At the DD-PBE0 on HSE06 geometries level, an Al–vacancy defect pair (AlZn–VIn) in ZnGaInO4 in P2/m, No. 10 (Ga and Zn ordered in rows, charge -1, spin 1/2, on the In site with 6 O at a mean 2.19 Å, about Cs symmetry, nucleus: In with 6 O at 2.10 to 2.28 Å, 2.22 Å from the atom with the most spin, mean of 2 alike) shows a NQCC of ¹¹⁵In of 154 MHz and a Voronoi atomic spin population ρ of -0.005 electrons.
According to DD-PBE0 on HSE06 geometries, Fe incorporated on the In sublattice (FeIn) in bixbyite In2O3 (charge 0, spin 5/2, on the In site with 6 O at a mean 2.19 Å, about C2 symmetry, nucleus: In with 6 O at 2.17 to 2.21 Å, 3.8 Å from the atom with the most spin, mean of 2 alike) has a NQCC of ¹¹⁵In of 149 MHz and a Voronoi atomic spin population ρ of 0.002 electrons.